Relaxed structures from a DFT study of Pd at the coincidence interface of Mo(110) with Al-terminated α-Al2O3(0001)

They can include metastable forms and reference structures, such as a clean host or a free molecule. Learned potentials proposed many of the starting structures, and made any amorphous part.

A periodic cell (Al32Mo69O48Pd), relaxed in r2SCAN with the first 27 atoms held:
150
Lattice="6.3667 5.1451 0 -5.4572 7.7176 0 0.1768 0.0924 24.0714" pbc="T T T"
O 5.239 6.445 20.442
O 1.099 3.025 20.467
O 3.167 4.872 20.519
O 0.704 5.77 20.513
O -1.648 6.896 20.548
O 0.429 8.667 20.546
O -2.083 9.647 20.523
O 0.149 11.355 20.457
O -1.373 4.248 20.568
O 2.981 7.551 20.59
O -4.165 8.044 20.561
O 2.474 10.257 20.609
Al -0.515 2.808 21.089
Al 4.003 3.462 21.083
Al -3.272 6.664 21.111
Al 1.34 7.282 21.09
Mo -1.256 5.036 23.339
Mo 3.264 7.663 23.337
Mo 2.335 2.534 23.378
Mo 1.412 5.126 23.393
Mo -4.881 7.73 23.399
Mo 2.358 10.253 23.37
Mo 4.191 5.142 23.454
Mo -2.11 7.685 23.47
Mo -0.348 10.283 23.501
Mo 0.545 7.733 23.584
Mo -0.367 2.527 23.663
Mo 1.304 1.152 1.522
Mo 3.079 3.739 1.488
Mo -2.382 3.753 1.503
Mo 0.382 3.766 1.547
Mo -3.255 6.311 1.481
Mo -0.548 6.301 1.534
Mo 2.19 6.321 1.506
Mo -1.463 8.91 1.547
Mo 1.307 8.89 1.542
Mo 0.389 11.461 1.497
Mo 4.886 6.291 1.572
Mo -0.543 2.454 3.761
Mo 2.182 2.456 3.768
Mo -1.465 5.027 3.752
Mo 1.274 5.025 3.757
Mo 4.002 5.024 3.757
Mo -5.09 7.597 3.758
Mo -2.367 7.598 3.768
Mo 0.364 7.601 3.764
Mo 3.087 7.61 3.771
Mo -0.552 10.179 3.759
Mo 2.18 10.179 3.759
Mo 1.262 1.173 5.993
Mo -2.373 3.739 5.987
Mo 0.351 3.749 5.985
Mo 3.091 3.747 6.003
Mo -3.277 6.323 5.989
Mo -0.545 6.323 5.991
Mo 2.179 6.314 5.984
Mo 4.9 6.312 5.988
Mo -1.466 8.897 5.991
Mo 1.253 8.896 6.009
Mo 0.363 11.457 5.995
Mo -0.567 2.443 8.209
Mo 2.189 2.457 8.198
Mo -1.47 5.031 8.204
Mo 1.272 5.04 8.217
Mo 3.973 5.013 8.201
Mo -5.141 7.573 8.219
Mo -2.378 7.603 8.204
Mo 0.356 7.62 8.179
Mo 3.077 7.588 8.235
Mo 2.165 10.165 8.224
Mo -0.581 10.184 8.267
Mo 1.177 1.106 10.365
Mo -2.364 3.732 10.418
Mo 0.438 3.771 10.363
Mo -3.241 6.343 10.417
Mo 2.148 6.346 10.354
Mo -0.534 6.359 10.414
Mo -1.49 8.86 10.448
Mo 4.876 6.261 10.494
Mo 1.265 8.907 10.507
Mo 0.407 11.403 10.456
Pd 3.177 3.864 10.758
Mo -0.454 2.622 12.348
Mo 2.161 1.901 12.41
Mo -1.401 5.033 12.379
Mo 2.304 10.324 12.429
Al 2.997 7.694 12.858
Al 1.711 4.641 13.121
Al 6.08 5.117 13.154
Al -0.911 8.474 13.279
O 2.317 6.218 13.83
O 0.479 1.563 13.929
O 0.034 4.343 13.906
O 4.439 7.627 13.945
O 1.938 8.793 13.933
O 2.476 3.255 14.03
O -0.212 7.027 14.011
O -2.623 8.369 13.995
O 1.632 11.586 13.964
O 4.601 4.993 14.063
O -2.29 5.578 14.064
O -0.374 9.951 14.091
Al 4.087 3.5 14.918
Al -3.236 6.816 14.948
Al 1.29 7.352 14.957
Al -0.543 2.897 15.057
Al 3.805 6.197 15.24
Al 1.958 1.796 15.345
Al -0.835 5.689 15.282
Al 1.022 10.1 15.294
O 3.196 4.687 16.133
O 0.768 5.947 16.129
O 2.761 7.516 16.148
O -4.084 7.943 16.131
O 0.909 3.053 16.184
O -1.349 4.091 16.156
O 5.32 6.635 16.18
O -1.825 6.945 16.216
O 0.507 8.525 16.193
O -1.958 9.846 16.208
O 2.575 10.49 16.176
O 0.031 11.397 16.212
Al 1.629 4.595 17.049
Al 3.426 9.081 17.039
Al 6.163 5.222 17.052
Al -1.106 8.45 17.088
Al -0.44 2.838 17.619
Al 4.106 3.473 17.553
Al -3.177 6.683 17.582
Al 1.37 7.346 17.566
O 0.418 1.424 18.338
O 0.224 4.394 18.343
O 4.766 5.026 18.325
O 2.486 3.381 18.352
O -2.335 5.299 18.396
O 2.227 5.959 18.357
O -0.248 7.215 18.381
O 4.3 7.89 18.375
O -2.518 8.231 18.375
O 2.051 8.874 18.378
O -0.513 9.777 18.369
O 1.582 11.72 18.38
Al 1.914 1.762 19.396
Al -0.79 5.645 19.411
Al 3.763 6.284 19.382
Al 1.005 10.11 19.413
Al 1.652 4.523 19.628
Al 6.168 5.148 19.635
Al -1.102 8.385 19.676
Al 3.474 9.05 19.674

A periodic cell (Al32Mo69O48Pd), relaxed in r2SCAN with the first 27 atoms held:
150
Lattice="6.3667 5.1451 0 -5.4572 7.7176 0 0.1768 0.0924 24.0714" pbc="T T T"
O 5.239 6.445 20.442
O 1.099 3.025 20.467
O 3.167 4.872 20.519
O 0.704 5.77 20.513
O -1.648 6.896 20.548
O 0.429 8.667 20.546
O -2.083 9.647 20.523
O 0.149 11.355 20.457
O -1.373 4.248 20.568
O 2.981 7.551 20.59
O -4.165 8.044 20.561
O 2.474 10.257 20.609
Al -0.515 2.808 21.089
Al 4.003 3.462 21.083
Al -3.272 6.664 21.111
Al 1.34 7.282 21.09
Mo -1.256 5.036 23.339
Mo 3.264 7.663 23.337
Mo 2.335 2.534 23.378
Mo 1.412 5.126 23.393
Mo -4.881 7.73 23.399
Mo 2.358 10.253 23.37
Mo 4.191 5.142 23.454
Mo -2.11 7.685 23.47
Mo -0.348 10.283 23.501
Mo 0.545 7.733 23.584
Mo -0.367 2.527 23.663
Mo 1.302 1.139 1.517
Mo -2.381 3.745 1.497
Mo 3.078 3.728 1.485
Mo 0.386 3.756 1.543
Mo -3.255 6.301 1.476
Mo -0.548 6.292 1.528
Mo 2.191 6.312 1.501
Mo -1.465 8.899 1.544
Mo 1.31 8.879 1.536
Mo 0.388 11.449 1.492
Mo 4.887 6.281 1.566
Mo -1.459 5.009 3.744
Mo 1.274 5.01 3.745
Mo 4.006 5.005 3.744
Mo -0.541 10.16 3.745
Mo -0.543 2.441 3.753
Mo 2.186 2.441 3.761
Mo -5.079 7.583 3.756
Mo -2.36 7.582 3.761
Mo 0.365 7.581 3.756
Mo 3.092 7.589 3.766
Mo 2.188 10.16 3.753
Mo 1.26 1.14 5.972
Mo -2.364 3.717 5.986
Mo 0.353 3.715 5.984
Mo 3.094 3.714 5.971
Mo -3.269 6.286 5.981
Mo -0.538 6.301 5.982
Mo 2.183 6.29 5.97
Mo 4.906 6.285 5.979
Mo -1.465 8.863 5.979
Mo 1.263 8.863 5.993
Mo 0.368 11.423 5.986
Mo -0.556 2.414 8.207
Mo 2.193 2.422 8.209
Mo -1.458 5.004 8.216
Mo 1.279 5.016 8.18
Mo 3.981 4.976 8.172
Mo -5.115 7.544 8.19
Mo -2.383 7.577 8.2
Mo 0.366 7.585 8.185
Mo 3.087 7.571 8.21
Mo -0.544 10.136 8.225
Mo 2.19 10.127 8.22
Mo 1.131 1.107 10.372
Mo -2.325 3.69 10.402
Mo 0.523 3.816 10.397
Mo 4.764 6.074 10.352
Mo -3.237 6.338 10.439
Mo -0.536 6.335 10.425
Mo 2.187 6.251 10.365
Mo 0.36 11.358 10.402
Mo 3.086 3.615 10.484
Mo -1.482 8.855 10.473
Mo 1.325 8.873 10.486
Pd -0.657 2.395 12.139
Mo 2.215 1.912 12.385
Mo -1.42 4.988 12.388
Mo 2.395 10.328 12.45
Al 2.988 7.698 12.909
Al 1.619 4.674 13.196
Al 6.151 5.265 13.311
Al -0.927 8.489 13.336
O 2.284 6.233 13.842
O 1.903 8.816 13.942
O 1.647 11.61 13.944
O 2.478 3.297 13.983
O -0.009 4.452 13.975
O -0.22 7.058 14.039
O 4.369 7.631 14.029
O -2.628 8.384 14.015
O 0.532 1.616 14.074
O 4.611 5.03 14.066
O -2.31 5.592 14.051
O -0.387 9.986 14.088
Al 4.073 3.535 14.909
Al -0.53 2.913 14.981
Al -3.232 6.825 14.966
Al 1.276 7.371 14.982
Al -0.823 5.68 15.286
Al 3.811 6.242 15.262
Al 1.01 10.114 15.294
Al 1.925 1.803 15.364
O 3.191 4.708 16.128
O 0.91 3.089 16.191
O -1.352 4.088 16.161
O 0.764 5.975 16.16
O 5.325 6.651 16.206
O -1.823 6.943 16.219
O 2.741 7.532 16.174
O -4.075 7.93 16.171
O 0.493 8.55 16.2
O -1.971 9.862 16.203
O 2.569 10.496 16.172
O 0.025 11.415 16.209
Al 3.425 9.089 17.036
Al 1.623 4.605 17.051
Al 6.155 5.236 17.061
Al -1.117 8.46 17.085
Al 4.101 3.479 17.547
Al -0.451 2.847 17.58
Al -3.186 6.692 17.582
Al 1.366 7.351 17.574
O 0.414 1.434 18.343
O 0.22 4.398 18.349
O 4.762 5.027 18.33
O 2.487 3.387 18.356
O -2.341 5.307 18.398
O 2.225 5.963 18.367
O -0.252 7.222 18.389
O 4.298 7.896 18.381
O -2.519 8.236 18.378
O 2.046 8.882 18.385
O -0.519 9.784 18.37
O 1.577 11.719 18.39
Al 1.912 1.77 19.386
Al -0.79 5.645 19.402
Al 3.765 6.289 19.376
Al 1.005 10.115 19.405
Al 1.651 4.524 19.624
Al 6.167 5.151 19.634
Al -1.102 8.386 19.672
Al 3.475 9.051 19.668

A slab (Al32Mo69O48Pd), relaxed in r2SCAN with the first 27 atoms held:
150
Lattice="6.3667 5.1451 0 -5.4572 7.7176 0 0 0 35.6" pbc="T T F"
O 1.099 3.025 13.116
O 5.239 6.445 13.091
O 0.149 11.355 13.106
O -1.373 4.248 13.217
O 3.167 4.872 13.168
O 0.704 5.77 13.162
O -1.648 6.896 13.197
O 2.981 7.551 13.239
O -4.165 8.044 13.21
O 0.429 8.667 13.195
O -2.083 9.647 13.171
O 2.474 10.257 13.258
Al -0.515 2.808 13.738
Al 4.003 3.462 13.732
Al 1.34 7.282 13.739
Al -3.272 6.664 13.76
Mo 2.335 2.534 16.026
Mo -1.256 5.036 15.988
Mo 1.412 5.126 16.042
Mo -4.881 7.73 16.048
Mo 3.264 7.663 15.986
Mo 2.358 10.253 16.019
Mo 4.191 5.142 16.103
Mo -2.11 7.685 16.119
Mo 0.545 7.733 16.233
Mo -0.348 10.283 16.15
Mo -0.367 2.527 16.312
Al 1.685 4.624 6.51
Al 6.235 5.263 6.499
Al -1.048 8.481 6.503
Al 3.499 9.127 6.514
O 2.569 3.195 6.646
O 0.497 1.675 6.663
O 0.028 4.401 6.685
O 4.578 5.042 6.675
O -2.232 5.535 6.676
O 2.314 6.181 6.668
O -0.164 7.057 6.664
O 4.385 7.702 6.652
O -2.702 8.254 6.682
O 1.844 8.899 6.693
O -0.41 10.033 6.669
O 1.659 11.553 6.659
Al 4.071 3.538 7.547
Al -0.478 2.894 7.552
Al -3.207 6.753 7.562
Al 1.34 7.395 7.565
Al 1.954 1.799 7.813
Al -0.776 5.657 7.824
Al 3.773 6.303 7.812
Al 1.044 10.157 7.825
O 0.932 3.061 8.834
O -1.36 4.055 8.81
O 3.187 4.698 8.788
O 0.764 5.972 8.831
O 5.309 6.618 8.819
O -4.088 7.907 8.8
O 0.462 8.551 8.822
O -1.965 9.823 8.825
O 2.582 10.464 8.842
O 0.022 11.415 8.838
O -1.801 6.913 8.855
O 2.75 7.563 8.852
Al 1.613 4.588 9.694
Al 6.155 5.235 9.693
Al -1.126 8.442 9.714
Al 3.43 9.085 9.72
Al -0.458 2.836 10.157
Al 4.092 3.468 10.152
Al -3.196 6.685 10.169
Al 1.35 7.338 10.168
O 0.399 1.43 10.992
O 2.493 3.373 11.015
O 0.218 4.382 11.002
O 4.761 5.015 10.981
O 2.218 5.961 11.027
O -0.249 7.217 11.049
O 4.309 7.889 11.043
O -2.524 8.224 11.027
O -0.529 9.782 11.023
O 1.581 11.708 11.043
O -2.349 5.306 11.06
O 2.038 8.868 11.052
Al 1.915 1.78 11.989
Al -0.788 5.644 12.014
Al 3.77 6.29 11.987
Al 1.005 10.122 12.015
Al 1.652 4.528 12.254
Al 6.171 5.154 12.259
Al -1.102 8.386 12.297
Al 3.473 9.05 12.307
Mo 1.484 1.243 18.244
Mo -2.2 3.844 18.227
Mo 3.261 3.831 18.205
Mo -3.076 6.401 18.2
Mo 2.372 6.41 18.223
Mo 0.568 11.549 18.218
Mo 0.565 3.858 18.262
Mo -0.367 6.391 18.251
Mo 5.073 6.383 18.287
Mo -1.285 8.999 18.264
Mo 1.49 8.979 18.255
Mo -0.359 2.544 20.482
Mo 2.37 2.546 20.482
Mo -1.275 5.114 20.468
Mo 1.46 5.113 20.477
Mo 4.187 5.119 20.472
Mo -4.896 7.688 20.475
Mo -2.176 7.689 20.485
Mo 0.552 7.69 20.485
Mo 3.276 7.697 20.483
Mo -0.359 10.272 20.47
Mo 2.372 10.269 20.474
Mo 1.456 1.262 22.705
Mo -2.179 3.829 22.701
Mo 0.553 3.836 22.71
Mo 3.287 3.832 22.712
Mo -3.083 6.405 22.702
Mo -0.353 6.411 22.706
Mo 2.37 6.399 22.709
Mo 5.101 6.402 22.698
Mo -1.284 8.98 22.714
Mo 1.45 8.975 22.707
Mo 0.555 11.543 22.703
Mo -0.349 2.548 24.939
Mo -1.269 5.117 24.931
Mo 1.469 5.135 24.94
Mo 4.204 5.108 24.91
Mo -4.91 7.682 24.922
Mo -2.17 7.709 24.933
Mo 0.533 7.693 24.907
Mo 3.27 7.666 24.927
Mo -0.36 10.253 24.95
Mo 2.366 10.263 24.923
Mo 2.37 2.554 24.974
Mo 3.379 3.89 27.092
Mo -0.389 6.382 27.11
Mo 2.382 6.393 27.057
Mo 5.13 6.453 27.149
Mo -1.317 8.97 27.125
Mo 1.46 8.979 27.117
Mo 0.55 11.572 27.138
Mo 1.445 1.196 27.165
Mo -2.188 3.812 27.151
Mo 0.591 3.839 27.198
Mo -3.137 6.417 27.18
Mo 2.422 10.196 29.012
Mo -0.474 2.681 29.107
Pd 2.291 2.674 29.114
Mo -1.33 5.017 29.089

A slab (Al32Mo69O48Pd), relaxed in r2SCAN with the first 27 atoms held:
150
Lattice="6.3667 5.1451 0 -5.4572 7.7176 0 0 0 35.6" pbc="T T F"
O 1.099 3.025 13.116
O 5.239 6.445 13.091
O 0.149 11.355 13.106
O -1.373 4.248 13.217
O 3.167 4.872 13.168
O 0.704 5.77 13.162
O -1.648 6.896 13.197
O 2.981 7.551 13.239
O -4.165 8.044 13.21
O 0.429 8.667 13.195
O -2.083 9.647 13.171
O 2.474 10.257 13.258
Al -0.515 2.808 13.738
Al 4.003 3.462 13.732
Al 1.34 7.282 13.739
Al -3.272 6.664 13.76
Mo 2.335 2.534 16.026
Mo -1.256 5.036 15.988
Mo 1.412 5.126 16.042
Mo -4.881 7.73 16.048
Mo 3.264 7.663 15.986
Mo 2.358 10.253 16.019
Mo 4.191 5.142 16.103
Mo -2.11 7.685 16.119
Mo 0.545 7.733 16.233
Mo -0.348 10.283 16.15
Mo -0.367 2.527 16.312
Al 1.685 4.624 6.51
Al 6.235 5.263 6.5
Al -1.048 8.481 6.504
Al 3.499 9.127 6.514
O 2.569 3.195 6.647
O 0.497 1.674 6.664
O 0.028 4.401 6.686
O 4.578 5.042 6.676
O -2.232 5.534 6.676
O 2.314 6.181 6.669
O -0.164 7.057 6.665
O 4.385 7.702 6.653
O -2.702 8.254 6.683
O 1.845 8.899 6.694
O -0.41 10.032 6.67
O 1.659 11.553 6.66
Al 4.071 3.538 7.548
Al -0.478 2.894 7.553
Al -3.207 6.752 7.563
Al 1.34 7.395 7.566
Al 1.954 1.799 7.814
Al -0.776 5.657 7.826
Al 3.773 6.303 7.814
Al 1.044 10.157 7.827
O 0.932 3.06 8.835
O -1.36 4.055 8.811
O 3.188 4.698 8.789
O 0.764 5.971 8.832
O 5.309 6.617 8.821
O -4.087 7.906 8.802
O 0.462 8.55 8.822
O -1.965 9.823 8.826
O 2.582 10.464 8.843
O 0.022 11.415 8.839
O -1.8 6.912 8.856
O 2.75 7.563 8.853
Al 1.613 4.587 9.694
Al 6.155 5.234 9.693
Al -1.126 8.442 9.715
Al 3.43 9.084 9.72
Al -0.458 2.836 10.157
Al 4.092 3.468 10.153
Al -3.196 6.685 10.169
Al 1.35 7.338 10.168
O 0.399 1.43 10.992
O 2.493 3.373 11.015
O 0.218 4.381 11.002
O 4.761 5.015 10.982
O 2.218 5.961 11.027
O -0.249 7.217 11.05
O 4.309 7.89 11.043
O -2.524 8.224 11.027
O -0.529 9.782 11.024
O 1.581 11.708 11.044
O -2.349 5.306 11.06
O 2.038 8.868 11.052
Al 1.914 1.779 11.99
Al -0.788 5.644 12.014
Al 3.77 6.29 11.988
Al 1.005 10.122 12.015
Al 1.652 4.528 12.254
Al 6.17 5.154 12.259
Al -1.102 8.386 12.297
Al 3.474 9.05 12.307
Mo 1.485 1.243 18.242
Mo -2.202 3.845 18.226
Mo 3.261 3.832 18.205
Mo -3.074 6.402 18.199
Mo 2.373 6.41 18.223
Mo 0.57 11.548 18.218
Mo 0.565 3.855 18.263
Mo -0.364 6.392 18.251
Mo 5.074 6.382 18.286
Mo -1.283 9.001 18.265
Mo 1.492 8.979 18.256
Mo -0.355 2.547 20.477
Mo 2.369 2.546 20.486
Mo -1.274 5.117 20.468
Mo 1.464 5.118 20.479
Mo 4.192 5.116 20.473
Mo -4.894 7.688 20.481
Mo -2.175 7.686 20.484
Mo 0.556 7.693 20.48
Mo 3.282 7.695 20.482
Mo -0.36 10.269 20.464
Mo 2.372 10.268 20.48
Mo 1.451 1.258 22.702
Mo -2.166 3.833 22.708
Mo 0.546 3.837 22.711
Mo 3.293 3.833 22.708
Mo -3.074 6.405 22.702
Mo -0.352 6.408 22.706
Mo 2.373 6.399 22.7
Mo 5.095 6.4 22.709
Mo -1.277 8.981 22.714
Mo 1.459 8.98 22.707
Mo 0.561 11.545 22.709
Mo -0.356 2.552 24.946
Mo 2.355 2.561 24.939
Mo 1.479 5.137 24.927
Mo 4.197 5.112 24.908
Mo -4.915 7.673 24.923
Mo -2.173 7.715 24.923
Mo 0.544 7.683 24.899
Mo 3.275 7.67 24.932
Mo 2.382 10.259 24.927
Mo -1.264 5.121 24.957
Mo -0.356 10.269 24.959
Mo 3.247 3.815 27.125
Mo -3.078 6.391 27.141
Mo 2.382 6.41 27.055
Mo 5.155 6.384 27.139
Mo -0.336 6.469 27.077
Mo -1.268 8.964 27.124
Mo 1.436 8.978 27.113
Mo 1.476 1.247 27.169
Mo -2.276 3.773 27.247
Mo 0.536 3.881 27.175
Mo 0.578 11.557 27.155
Mo 2.488 10.119 28.943
Mo 2.19 2.506 29.077
Mo -0.182 2.551 29.115
Pd -1.084 5.121 29.2

A slab (Al32Mo70O48Pd), relaxed in r2SCAN with the first 27 atoms held:
151
Lattice="6.3667 5.1451 0 -5.4572 7.7176 0 0 0 35.6" pbc="T T F"
O 1.099 3.025 13.116
O 5.239 6.445 13.091
O 0.149 11.355 13.106
O -1.373 4.248 13.217
O 3.167 4.872 13.168
O 0.704 5.77 13.162
O -1.648 6.896 13.197
O 2.981 7.551 13.239
O -4.165 8.044 13.21
O 0.429 8.667 13.195
O -2.083 9.647 13.171
O 2.474 10.257 13.258
Al -0.515 2.808 13.738
Al 4.003 3.462 13.732
Al 1.34 7.282 13.739
Al -3.272 6.664 13.76
Mo 2.335 2.534 16.026
Mo -1.256 5.036 15.988
Mo 1.412 5.126 16.042
Mo -4.881 7.73 16.048
Mo 3.264 7.663 15.986
Mo 2.358 10.253 16.019
Mo 4.191 5.142 16.103
Mo -2.11 7.685 16.119
Mo 0.545 7.733 16.233
Mo -0.348 10.283 16.15
Mo -0.367 2.527 16.312
Al 1.684 4.624 6.509
Al 6.235 5.263 6.499
Al -1.048 8.481 6.503
Al 3.499 9.127 6.513
O 2.569 3.195 6.646
O 0.497 1.675 6.663
O 0.028 4.401 6.686
O 4.578 5.042 6.675
O -2.232 5.535 6.676
O 2.314 6.181 6.669
O -0.164 7.057 6.665
O 4.385 7.702 6.652
O -2.702 8.254 6.683
O 1.844 8.899 6.693
O -0.41 10.032 6.669
O 1.659 11.553 6.659
Al 4.071 3.538 7.547
Al -0.478 2.894 7.553
Al -3.207 6.753 7.562
Al 1.34 7.395 7.565
Al 1.954 1.799 7.813
Al -0.776 5.657 7.824
Al 3.773 6.303 7.813
Al 1.044 10.157 7.825
O 0.932 3.06 8.834
O -1.36 4.055 8.811
O 3.187 4.698 8.788
O 0.764 5.972 8.831
O 5.309 6.617 8.82
O -4.088 7.906 8.801
O 0.462 8.551 8.822
O -1.965 9.823 8.825
O 2.582 10.464 8.842
O 0.022 11.415 8.839
O -1.801 6.913 8.855
O 2.75 7.563 8.852
Al 1.613 4.588 9.694
Al 6.155 5.235 9.693
Al -1.126 8.442 9.714
Al 3.43 9.085 9.72
Al -0.458 2.836 10.157
Al 4.092 3.468 10.152
Al -3.196 6.685 10.169
Al 1.35 7.338 10.168
O 0.399 1.43 10.992
O 2.493 3.373 11.015
O 0.218 4.382 11.002
O 4.761 5.015 10.981
O 2.218 5.961 11.027
O -0.249 7.217 11.049
O 4.309 7.889 11.043
O -2.524 8.224 11.027
O -0.529 9.782 11.023
O 1.581 11.708 11.044
O -2.349 5.306 11.06
O 2.038 8.868 11.052
Al 1.915 1.78 11.989
Al -0.788 5.644 12.014
Al 3.77 6.29 11.987
Al 1.005 10.122 12.015
Al 1.652 4.527 12.254
Al 6.171 5.154 12.259
Al -1.102 8.386 12.297
Al 3.473 9.05 12.307
Mo 1.484 1.242 18.242
Mo -2.202 3.845 18.225
Mo 3.26 3.831 18.205
Mo -3.075 6.402 18.2
Mo 2.371 6.41 18.224
Mo 0.568 11.55 18.217
Mo 0.562 3.854 18.264
Mo -0.366 6.392 18.251
Mo 5.071 6.382 18.287
Mo -1.284 9 18.265
Mo 1.491 8.98 18.256
Mo -0.358 2.548 20.479
Mo 2.37 2.547 20.482
Mo -1.278 5.118 20.468
Mo 1.461 5.117 20.475
Mo 4.189 5.116 20.475
Mo -4.898 7.69 20.479
Mo -2.178 7.687 20.483
Mo 0.552 7.69 20.484
Mo 3.278 7.697 20.485
Mo -0.362 10.268 20.467
Mo 2.368 10.269 20.477
Mo 1.451 1.256 22.698
Mo -2.181 3.829 22.706
Mo 0.543 3.842 22.702
Mo 3.286 3.837 22.707
Mo -3.082 6.406 22.706
Mo -0.355 6.41 22.703
Mo 2.369 6.403 22.704
Mo 5.095 6.402 22.707
Mo -1.276 8.981 22.71
Mo 1.453 8.976 22.715
Mo 0.562 11.545 22.713
Mo -0.361 2.55 24.93
Mo 2.365 2.571 24.909
Mo -1.279 5.123 24.937
Mo 1.467 5.146 24.937
Mo 4.192 5.111 24.915
Mo -4.924 7.668 24.934
Mo -2.174 7.703 24.929
Mo 0.548 7.693 24.908
Mo -0.363 10.254 24.944
Mo 3.274 7.67 24.952
Mo 2.373 10.259 24.955
Mo 1.494 1.296 27.11
Mo 3.259 3.822 27.137
Mo -0.411 6.408 27.127
Mo 2.372 6.405 27.068
Mo -1.269 8.982 27.1
Mo 0.488 11.509 27.143
Mo -2.167 3.805 27.19
Mo 0.56 3.875 27.175
Mo -3.114 6.412 27.196
Mo 5.135 6.384 27.155
Mo 1.477 8.991 27.154
Mo 2.197 2.501 29.08
Mo -0.265 2.585 29.11
Mo -1.362 5.092 29.128
Mo 2.542 10.176 29.125
Pd -4.717 7.602 29.193

A slab (Al32Mo69O48Pd), relaxed in r2SCAN with the first 27 atoms held:
150
Lattice="6.3667 5.1451 0 -5.4572 7.7176 0 0 0 35.6" pbc="T T F"
O 1.099 3.025 13.116
O 5.239 6.445 13.091
O 0.149 11.355 13.106
O -1.373 4.248 13.217
O 3.167 4.872 13.168
O 0.704 5.77 13.162
O -1.648 6.896 13.197
O 2.981 7.551 13.239
O -4.165 8.044 13.21
O 0.429 8.667 13.195
O -2.083 9.647 13.171
O 2.474 10.257 13.258
Al -0.515 2.808 13.738
Al 4.003 3.462 13.732
Al 1.34 7.282 13.739
Al -3.272 6.664 13.76
Mo 2.335 2.534 16.026
Mo -1.256 5.036 15.988
Mo 1.412 5.126 16.042
Mo -4.881 7.73 16.048
Mo 3.264 7.663 15.986
Mo 2.358 10.253 16.019
Mo 4.191 5.142 16.103
Mo -2.11 7.685 16.119
Mo 0.545 7.733 16.233
Mo -0.348 10.283 16.15
Mo -0.367 2.527 16.312
Al 1.685 4.624 6.51
Al 6.235 5.263 6.5
Al -1.048 8.481 6.503
Al 3.499 9.127 6.514
O 2.569 3.195 6.646
O 0.497 1.675 6.664
O 0.028 4.401 6.686
O 4.578 5.042 6.675
O -2.232 5.535 6.676
O 2.314 6.181 6.669
O -0.164 7.057 6.665
O 4.385 7.702 6.652
O -2.702 8.254 6.683
O 1.844 8.899 6.693
O -0.41 10.033 6.669
O 1.659 11.553 6.659
Al 4.071 3.538 7.548
Al -0.478 2.894 7.553
Al -3.207 6.753 7.562
Al 1.34 7.395 7.565
Al 1.954 1.799 7.814
Al -0.776 5.657 7.825
Al 3.773 6.303 7.813
Al 1.044 10.157 7.826
O 0.932 3.06 8.835
O -1.36 4.055 8.811
O 3.187 4.698 8.788
O 0.764 5.971 8.831
O 5.309 6.617 8.82
O -4.088 7.906 8.801
O 0.462 8.551 8.822
O -1.965 9.823 8.826
O 2.582 10.464 8.842
O 0.022 11.415 8.839
O -1.8 6.913 8.855
O 2.75 7.563 8.853
Al 1.613 4.587 9.694
Al 6.154 5.235 9.693
Al -1.127 8.442 9.715
Al 3.43 9.085 9.72
Al -0.458 2.836 10.157
Al 4.092 3.468 10.153
Al -3.196 6.685 10.169
Al 1.35 7.338 10.168
O 0.399 1.43 10.992
O 2.493 3.373 11.015
O 0.218 4.381 11.002
O 4.761 5.015 10.982
O 2.218 5.961 11.027
O -0.249 7.217 11.05
O 4.309 7.889 11.043
O -2.524 8.224 11.027
O -0.529 9.782 11.023
O 1.581 11.708 11.044
O -2.349 5.306 11.06
O 2.038 8.868 11.052
Al 1.915 1.779 11.99
Al -0.788 5.644 12.014
Al 3.77 6.29 11.987
Al 1.005 10.122 12.015
Al 1.652 4.528 12.254
Al 6.171 5.154 12.259
Al -1.102 8.386 12.297
Al 3.473 9.05 12.307
Mo 1.489 1.244 18.243
Mo -2.201 3.849 18.221
Mo 3.264 3.834 18.206
Mo -3.074 6.404 18.199
Mo 2.375 6.411 18.224
Mo 0.57 11.55 18.219
Mo 0.567 3.854 18.262
Mo -0.365 6.392 18.254
Mo 5.077 6.386 18.29
Mo -1.281 9.001 18.267
Mo 1.492 8.979 18.256
Mo -0.355 2.548 20.474
Mo 2.375 2.546 20.488
Mo -1.268 5.121 20.463
Mo 1.467 5.118 20.478
Mo 4.193 5.113 20.475
Mo -4.892 7.688 20.48
Mo -2.172 7.692 20.485
Mo 0.558 7.695 20.483
Mo 3.283 7.697 20.489
Mo -0.355 10.27 20.465
Mo 2.376 10.272 20.48
Mo 1.464 1.261 22.703
Mo -2.169 3.835 22.698
Mo 0.554 3.833 22.699
Mo 3.306 3.837 22.707
Mo -3.078 6.404 22.704
Mo -0.352 6.419 22.701
Mo 2.376 6.405 22.696
Mo 5.109 6.394 22.703
Mo -1.264 8.98 22.726
Mo 1.448 8.98 22.711
Mo 0.56 11.548 22.724
Mo -0.348 2.54 24.937
Mo -1.262 5.128 24.937
Mo 1.462 5.12 24.867
Mo 4.166 5.136 24.934
Mo -4.907 7.677 24.937
Mo -2.16 7.708 24.938
Mo 0.59 7.677 24.934
Mo 3.296 7.695 24.869
Mo 2.383 10.261 24.95
Mo 2.373 2.553 24.953
Mo -0.35 10.266 24.971
Mo 3.287 3.767 27.147
Mo -0.447 6.381 27.12
Pd 2.38 6.405 27.078
Mo 5.207 6.431 27.12
Mo -1.245 8.937 27.138
Mo 1.473 9.043 27.148
Mo 0.547 11.593 27.136
Mo 1.526 1.272 27.186
Mo -2.194 3.765 27.166
Mo 0.588 3.903 27.165
Mo -3.133 6.395 27.185
Mo 2.287 2.611 29.043
Mo 2.47 10.204 29.041
Mo -0.285 2.621 29.072
Mo -1.319 5.048 29.072
